{"formula": "C2H3O3PPb", "sg": "R-3, rhombohedral", "xc": "r²SCAN+rVV10", "per-atom electron population of the occupied C(2p) states": 3.2, "occupied C 2p band centre relative to the VBM [eV]": -3.87, "per-atom electron population of the occupied P(3p) states": 1.3, "occupied P 3p band centre relative to the VBM [eV]": -5.05, "per-atom electron population of the occupied O(2p) states": 5.0, "occupied O 2p band centre relative to the VBM [eV]": -2.58}
{"formula": "rubidium strontium neptunium oxide Rb2SrNpO4", "sg": "P2/m, monoclinic", "xc": "r²SCAN+U", "per-atom electron population of the occupied O(2p) states": 5.0, "occupied O 2p band centre relative to the VBM [eV]": -2.72}
{"formula": "bismuth zinc rhodium oxide Bi2ZnRhO6", "sg": "R3, rhombohedral", "xc": "DFT (r2SCAN)", "per-atom electron population of the occupied Bi(6s) states": 1.8, "barycentre of the filled part of the Bi 6s band referenced to the Fermi energy [eV]": -9.13, "per-atom electron population of the occupied Bi(6p) states": 1.3, "barycentre of the filled part of the Bi 6p band referenced to the Fermi energy [eV]": -4.50, "per-atom electron population of the occupied Zn(3d) states": 9.9, "barycentre of the filled part of the Zn 3d band referenced to the Fermi energy [eV]": -5.64}
{"formula": "Ba2Ag4Sb3As", "sg": "P-4m2, tetragonal", "xc": "r²SCAN+rVV10", "per-atom electron population of the occupied Ba(5p) states": 6.0, "barycentre of the filled part of the Ba 5p band referenced to the Fermi energy [eV]": -13.64, "per-atom electron population of the occupied Ag(4d) states": 9.8, "barycentre of the filled part of the Ag 4d band referenced to the Fermi energy [eV]": -4.89, "per-atom electron population of the occupied Sb(5s) states": 1.8, "barycentre of the filled part of the Sb 5s band referenced to the Fermi energy [eV]": -9.32}
{"formula": "C9H8N2O2S", "sg": "P2_1, monoclinic", "xc": "r²SCAN+rVV10", "per-atom electron population of the occupied C(2p) states": 2.6, "occupied C 2p band centre relative to the VBM [eV]": -5.14, "per-atom electron population of the occupied H(1s) states": 0.7, "occupied H 1s band centre relative to the VBM [eV]": -6.02, "per-atom electron population of the occupied O(2p) states": 4.3, "occupied O 2p band centre relative to the VBM [eV]": -5.77}
{"formula": "plutonium ruthenium gallium hydride PuRuGaH2", "sg": "Cmcm, orthorhombic", "xc": "DFT (r2SCAN)", "per-atom electron population of the occupied Pu(6d) states": 2.4, "barycentre of the filled part of the Pu 6d band referenced to the Fermi energy [eV]": -4.10, "per-atom electron population of the occupied Pu(5f) states": 5.3, "barycentre of the filled part of the Pu 5f band referenced to the Fermi energy [eV]": -1.24, "per-atom electron population of the occupied Ru(4d) states": 7.3, "barycentre of the filled part of the Ru 4d band referenced to the Fermi energy [eV]": -2.41}
{"formula": "ytterbium zinc selenide Yb2ZnSe4", "sg": "Fd-3m, cubic", "xc": "r²SCAN+rVV10", "per-atom electron population of the occupied Yb(5d) states": 1.9, "per-atom electron population of the occupied Yb(4f) states": 13.3, "barycentre of the filled part of the Yb 4f band referenced to the Fermi energy [eV]": -1.39, "per-atom electron population of the occupied Zn(3d) states": 10, "barycentre of the filled part of the Zn 3d band referenced to the Fermi energy [eV]": -6.38, "per-atom electron population of the occupied Se(4p) states": 4.7}
{"formula": "intermetallic Sc2Ni4Zn3", "sg": "Cmce, orthorhombic", "xc": "DFT (r2SCAN)", "per-atom electron population of the occupied Sc(3d) states": 2.0, "barycentre of the filled part of the Sc 3d band referenced to the Fermi energy [eV]": -2.23, "per-atom electron population of the occupied Ni(3d) states": 9.0, "barycentre of the filled part of the Ni 3d band referenced to the Fermi energy [eV]": -1.95, "per-atom electron population of the occupied Zn(3d) states": 9.9, "barycentre of the filled part of the Zn 3d band referenced to the Fermi energy [eV]": -7.41}
{"formula": "thulium cobalt boride TmCo12B6", "sg": "R-3m, rhombohedral", "xc": "DFT (r2SCAN)", "per-atom electron population of the occupied Tm(5d) states": 2.0, "barycentre of the filled part of the Tm 5d band referenced to the Fermi energy [eV]": -3.09, "per-atom electron population of the occupied Co(3d) states": 7.8, "barycentre of the filled part of the Co 3d band referenced to the Fermi energy [eV]": -2.35, "per-atom electron population of the occupied B(2p) states": 2.7, "barycentre of the filled part of the B 2p band referenced to the Fermi energy [eV]": -4.47}
{"formula": "C13H19ClO4", "sg": "P2_1, monoclinic", "xc": "r²SCAN+rVV10", "per-atom electron population of the occupied Cl(3p) states": 5.2, "occupied Cl 3p band centre relative to the VBM [eV]": -2.17}
{"formula": "intermetallic Hf4TiIn", "sg": "C2/m, monoclinic", "xc": "DFT (r2SCAN)", "per-atom electron population of the occupied In(5p) states": 2.5, "barycentre of the filled part of the In 5p band referenced to the Fermi energy [eV]": -2.68}
{"formula": "ScIrGa", "sg": "P-62m", "xc": "DFT (r2SCAN)", "per-atom electron population of the occupied Sc(3d) states": 1.8, "barycentre of the filled part of the Sc 3d band referenced to the Fermi energy [eV]": -2.58, "per-atom electron population of the occupied Ir(5d) states": 8.1, "barycentre of the filled part of the Ir 5d band referenced to the Fermi energy [eV]": -2.83, "per-atom electron population of the occupied Ga(4s) states": 1.2, "barycentre of the filled part of the Ga 4s band referenced to the Fermi energy [eV]": -6.98}
{"formula": "nickel aluminum germanide Ni15AlGe4", "sg": "P4/mmm, tetragonal", "xc": "DFT (r2SCAN)", "per-atom electron population of the occupied Ni(3d) states": 8.9, "barycentre of the filled part of the Ni 3d band referenced to the Fermi energy [eV]": -2.03, "per-atom electron population of the occupied Al(3p) states": 2.4, "barycentre of the filled part of the Al 3p band referenced to the Fermi energy [eV]": -4.36, "per-atom electron population of the occupied Ge(4s) states": 1.5, "barycentre of the filled part of the Ge 4s band referenced to the Fermi energy [eV]": -9.79}
{"formula": "potassium mercury chromium chloride KHgCrCl6", "sg": "P-31c, trigonal", "xc": "r²SCAN+U+rVV10", "per-atom electron population of the occupied K(3p) states": 6.0, "occupied K 3p band centre relative to the VBM [eV]": -11.42, "per-atom electron population of the occupied Hg(5d) states": 10, "occupied Hg 5d band centre relative to the VBM [eV]": -5.01, "per-atom electron population of the occupied Cr(3d) states": 4.4, "occupied Cr 3d band centre relative to the VBM [eV]": -2.01}
{"formula": "yttrium scandium sulfide Y4ScS5", "sg": "I4/mmm, tetragonal", "xc": "DFT (r2SCAN)", "per-atom electron population of the occupied Y(4d) states": 2.2, "per-atom electron population of the occupied Sc(3d) states": 1.9, "barycentre of the filled part of the Sc 3d band referenced to the Fermi energy [eV]": -3.12, "per-atom electron population of the occupied S(3p) states": 4.7, "barycentre of the filled part of the S 3p band referenced to the Fermi energy [eV]": -5.59}
{"formula": "Ba6Ag2Al", "sg": "Fmmm", "xc": "r²SCAN+rVV10", "per-atom electron population of the occupied Ba(5p) states": 6.0, "barycentre of the filled part of the Ba 5p band referenced to the Fermi energy [eV]": -14.39, "per-atom electron population of the occupied Ag(4d) states": 9.9, "barycentre of the filled part of the Ag 4d band referenced to the Fermi energy [eV]": -4.81, "per-atom electron population of the occupied Al(3p) states": 3.3, "barycentre of the filled part of the Al 3p band referenced to the Fermi energy [eV]": -0.83}
{"formula": "intermetallic Ba4PtCu", "sg": "P2/m, monoclinic", "xc": "r²SCAN+rVV10", "per-atom electron population of the occupied Ba(5p) states": 6.0, "barycentre of the filled part of the Ba 5p band referenced to the Fermi energy [eV]": -14.31, "per-atom electron population of the occupied Pt(5d) states": 9.5, "barycentre of the filled part of the Pt 5d band referenced to the Fermi energy [eV]": -3.11, "per-atom electron population of the occupied Cu(3d) states": 9.9, "barycentre of the filled part of the Cu 3d band referenced to the Fermi energy [eV]": -3.04}
{"formula": "C24H34N2O2Si2", "sg": "P-1, triclinic", "xc": "r²SCAN+rVV10", "per-atom electron population of the occupied C(2p) states": 3.0, "occupied C 2p band centre relative to the VBM [eV]": -4.14, "per-atom electron population of the occupied O(2p) states": 4.8, "occupied O 2p band centre relative to the VBM [eV]": -3.32}
{"formula": "intermetallic La3Fe2", "sg": "C2/m, monoclinic", "xc": "DFT (r2SCAN)", "per-atom electron population of the occupied La(5d) states": 2.4, "barycentre of the filled part of the La 5d band referenced to the Fermi energy [eV]": -1.38, "per-atom electron population of the occupied La(4f) states": 0.1, "barycentre of the filled part of the La 4f band referenced to the Fermi energy [eV]": -1.05, "per-atom electron population of the occupied Fe(3d) states": 6.7, "barycentre of the filled part of the Fe 3d band referenced to the Fermi energy [eV]": -2.44}
{"formula": "sodium lanthanum yttrium telluride Na4LaY3Te8", "sg": "R-3m, rhombohedral", "xc": "r²SCAN+rVV10", "per-atom electron population of the occupied La(5d) states": 1.9, "per-atom electron population of the occupied La(4f) states": 0.2, "occupied La 4f band centre relative to the VBM [eV]": -0.98, "per-atom electron population of the occupied Y(4d) states": 1.8, "per-atom electron population of the occupied Te(5s) states": 1.7, "occupied Te 5s band centre relative to the VBM [eV]": -10.11}
{"formula": "intermetallic La2IrAl3", "sg": "P6_3/mmc, hexagonal", "xc": "DFT (r2SCAN)", "per-atom electron population of the occupied Al(3p) states": 2.1, "barycentre of the filled part of the Al 3p band referenced to the Fermi energy [eV]": -2.95}
{"formula": "gallium tin sulfide GaSnS3", "sg": "P2_1, monoclinic", "xc": "r²SCAN+rVV10", "per-atom electron population of the occupied Ga(4s) states": 1.0, "barycentre of the filled part of the Ga 4s band referenced to the Fermi energy [eV]": -8.71, "per-atom electron population of the occupied Ga(4p) states": 1.7, "per-atom electron population of the occupied Sn(5s) states": 1.5, "barycentre of the filled part of the Sn 5s band referenced to the Fermi energy [eV]": -6.63, "per-atom electron population of the occupied Sn(5p) states": 1.8}
{"formula": "strontium lanthanum germanide Sr3La3Ge4", "sg": "Amm2, orthorhombic", "xc": "DFT (r2SCAN)", "per-atom electron population of the occupied La(5d) states": 2.2, "barycentre of the filled part of the La 5d band referenced to the Fermi energy [eV]": -1.33, "per-atom electron population of the occupied La(4f) states": 0.1, "barycentre of the filled part of the La 4f band referenced to the Fermi energy [eV]": -0.94, "per-atom electron population of the occupied Ge(4s) states": 1.5, "barycentre of the filled part of the Ge 4s band referenced to the Fermi energy [eV]": -7.76}
{"formula": "Zr6RuSb2", "sg": "P-62m", "xc": "DFT (r2SCAN)", "per-atom electron population of the occupied Zr(4d) states": 3.1, "barycentre of the filled part of the Zr 4d band referenced to the Fermi energy [eV]": -1.75, "per-atom electron population of the occupied Ru(4d) states": 7.3, "barycentre of the filled part of the Ru 4d band referenced to the Fermi energy [eV]": -2.59, "per-atom electron population of the occupied Sb(5s) states": 1.5, "barycentre of the filled part of the Sb 5s band referenced to the Fermi energy [eV]": -10.20}